{"formula": "In1 Sc1 Te2", "sg": "No. 166", "xc": "r²SCAN", "formation energy [eV/atom]": -1.0}
{"formula": "Au3 Bi2 Sb1", "case": "thin film exposing the (100) face, t_film ≈ 14 Å, surface ∥ parent {11-20}_hex, Pb replacing the outermost Bi", "xc": "v2-sregTM", "density of states within about 0.2 eV of the Fermi level [states/eV per atom]": 0.437}
{"formula": "ordered Zr0.5Ti0.5Se2", "sg": "No. 10", "case": "Se-site Sb (next to 2 Ti and 1 Zr), 1/16 substitution", "xc": "r2SCAN+D3(BJ)", "density of states within about 0.4 eV of the Fermi level [states/eV per atom]": 0.264}
{"formula": "Au1 Hf1 N1(1 0 0) slab", "sg": "No. 59", "case": "thickness t = 9.2 Å", "xc": "r²SCAN", "mean distance to the nearest neighbour [Å]": 2.288, "distance between the film's outermost nuclei [Å]": 7.486, "shortest distance between two atoms [Å]": 2.004}
{"formula": "quadruple perovskite CaCu3Mn4O12", "case": "Mn-site Fe, x_Fe = 25%", "xc": "PBEsol+U", "net spin moment of the cell [μB]": 16, "largest spin moment on one atom [μB]": 4.158}
{"formula": "Fe2CoPtNi2", "sg": "P4mm", "case": "(110) surface, 5.5 Å film", "xc": "HISS", "remark": "doubtful: it includes the strain energy of another functional's geometry", "surface energy [J/m2]": 1.5}
{"formula": "Al5 Ir4 Nb1", "sg": "No. 123", "xc": "PBEsol", "elastic constant C33 [GPa]": 304.9, "elastic constant C44 [GPa]": 140.1, "Poisson's ratio (Hill average)": 0.272, "longitudinal speed of sound in a polycrystal [km/s]": 5.623, "transverse speed of sound in a polycrystal [km/s]": 3.148, "elastic Debye temperature [K]": 433.3}
{"formula": "Ir1 Rh3(1 1 1) slab", "sg": "No. 221", "case": "thickness t = 10.9 Å", "xc": "HSE12s", "density of states within about 0.2 eV of the Fermi level [states/eV per atom]": 0.968}
{"formula": "Ag1 Cu4(1 1 0) slab", "sg": "No. 139", "case": "thickness t = 3.8 Å", "xc": "HSE06", "remark": "doubtful", "density of states within about 0.2 eV of the Fermi level [states/eV per atom]": 0.337}
{"formula": "Sn1 Ti2(0 0 1) slab", "sg": "No. 62", "case": "thickness t = 12.8 Å", "xc": "r²SCAN", "surface energy [J/m2]": 1.8}
{"formula": "CsHSe", "sg": "R3m", "xc": "RS-DDH", "calculated widest gap near the Fermi level [eV]": 5.025, "calculated gap between filled and empty levels [eV]": 5.025}
{"formula": "Ba5 O14 V5", "sg": "No. 164", "case": "vanadium-site Bi (site 2 of 3), 1/5 substitution", "xc": "PBEsol", "substitution energy [eV]": 4.0}
{"formula": "ordered MgHf0.5Zr0.5Rh2", "sg": "No. 123", "case": "neutral Rh vacancy, relative to the pure elements, supercell of 32 atoms", "xc": "HSE06", "remark": "doubtful: it includes the strain energy of another functional's geometry", "formation energy [eV]": 3.1}
{"formula": "Co6 Mo1 Ti1", "sg": "No. 25", "xc": "PBEsol", "lattice constant a [Å]": 4.018, "lattice constant b [Å]": 5.024, "lattice constant c [Å]": 4.397}
{"formula": "C2 Ca1 Co1 Fe1(1 0 0) slab", "sg": "No. 119", "case": "thickness t = 5.1 Å", "xc": "MACE-MPA-0 (machine-learned potential)", "surface energy [J/m2]": 1.9}
{"formula": "Hf2 Nb1 S8 Zr1", "sg": "No. 156", "case": "S-site P (site 1 of 8), 1/24 substitution", "xc": "HSE06+D3(BJ)", "density of states within about 0.4 eV of the Fermi level [states/eV per atom]": 0.197}
{"formula": "Ge1 In1 Te3", "sg": "No. 11", "xc": "HSE06", "remark": "doubtful: it includes the strain energy of another functional's geometry", "formation energy [eV/atom]": -0.1}
{"formula": "NbSnS2Se2", "sg": "P-3m1", "xc": "r2SCAN-L", "density of states within about 0.4 eV of the Fermi level [states/eV per atom]": 0.321}
{"formula": "Ru1 V3 Zr2(10-10) slab", "sg": "No. 194", "case": "thickness t = 13.6 Å", "xc": "HSE06", "work function [eV]": 3.3}
{"formula": "A15 Ti3Pt", "xc": "PBEsol", "Poisson's ratio (Hill average)": 0.334, "longitudinal speed of sound in a polycrystal [km/s]": 5.329, "transverse speed of sound in a polycrystal [km/s]": 2.663, "elastic Debye temperature [K]": 357.0}
{"formula": "Co2 Lu1 Mg3 Y3", "sg": "No. 6", "xc": "AM05", "density of states within about 0.4 eV of the Fermi level [states/eV per atom]": 0.927}
{"formula": "Fe5 Mn1 Ni4", "sg": "No. 99", "xc": "PBEsol", "lowest optical phonon at the zone centre (negative if imaginary) [cm⁻¹]": 62.06}
{"formula": "SrAu2AgZn2", "sg": "P-3m1", "case": "(11-20) surface, 6.7 Å film", "xc": "r2SCAN+D4", "surface energy [J/m2]": 1.0}
{"formula": "Cd1 Ga1 N1 O1(1 0 0) slab", "sg": "No. 29", "case": "thickness t = 11.6 Å", "xc": "SOGGA", "electron affinity [eV]": 4.6}
{"formula": "WPt5Zn4", "sg": "P4/mmm", "case": "(110) surface, 7.9 Å film", "xc": "r²SCAN", "density of states within about 0.2 eV of the Fermi level [states/eV per atom]": 0.452}
{"formula": "Ir3 Ru3 W2", "sg": "No. 187", "case": "neutral Ir vacancy, 24-atom host supercell", "xc": "r2SCAN+SOC", "density of states within about 0.4 eV of the Fermi level [states/eV per atom]": 0.649}
{"formula": "TaRuP", "sg": "Pnma", "case": "Ir substituting for Ru, 1 in 8", "xc": "optB88-vdW", "remark": "doubtful: it includes the strain energy of another functional's geometry", "substitution energy [eV]": 0.2}
{"formula": "B6 Co21 Ga2", "sg": "No. 225", "case": "Co-site Ni (next to 2 B), 1/21 substitution", "xc": "HISS", "remark": "doubtful: the cells may be in different spin or electronic states, so their differences needn't come from the stated change", "density of states within about 0.4 eV of the Fermi level [states/eV per atom]": 0.166, "spin polarisation near the Fermi level [%]": -4.74, "net spin moment of the cell [μB]": 34.89, "largest spin moment on one atom [μB]": 2.097}
{"formula": "ordered Mg0.5Hg0.5Se(0 1 0) slab", "sg": "No. 8", "case": "thickness t = 8.6 Å", "xc": "PET-MAD-S 1.6 (machine-learned potential)", "surface energy [J/m2]": 0.4}
{"formula": "Ni1 O6 Ru1 Sr1(11-20) slab", "sg": "No. 149", "case": "thickness t = 7.5 Å", "xc": "HSE06", "remark": "doubtful: this k-mesh is coarse for a metal", "ionization potential [eV]": 7.2}
{"formula": "Fr2SnI4", "sg": "I4/mmm", "xc": "PBEsol", "elastic constant C13 [GPa]": 5.64, "elastic constant C33 [GPa]": 25.00, "elastic constant C44 [GPa]": 2.08, "Poisson's ratio (Hill average)": 0.334, "longitudinal speed of sound in a polycrystal [km/s]": 1.996, "transverse speed of sound in a polycrystal [km/s]": 0.997}
{"formula": "La2Pt3PdSn2", "sg": "P3m1", "case": "(11-20) surface, 11.5 Å film", "xc": "r²SCAN", "density of states within about 0.2 eV of the Fermi level [states/eV per atom]": 0.645}